## SiH₄* → SiH₃* + H* on Ru(101̄5) precovered with 8.9 O/nm², 1.35 nm² cell
rev-vdW-DF2 results
remark: this method missed its lab check on clean surfaces' barriers; the layer rearranges into a higher form than its reference, and a lower one may exist; it may split as it lands; the search may have missed a lower arrangement of the layer; the saddle is mainly another motion than the bond's breaking
activation barrier relative to the adsorbed reactant: 0.20 eV

## bond scission in CCHC* to give CHC* and a carbon adatom on Rh(111) with a pre-existing nitrogen adlayer of 6.0 atoms per nm², 1.01 nm² cell
rev-vdW-DF2 results
remark: this method missed its lab check on clean surfaces' barriers; the layer has a lower arrangement that the search missed
activation barrier relative to the adsorbed reactant: 1.59 eV
activation energy of the reverse reaction from the separately adsorbed products: 0.84 eV
ΔE_TS relative to the clean surface (gas-phase reference for both): 1.35 eV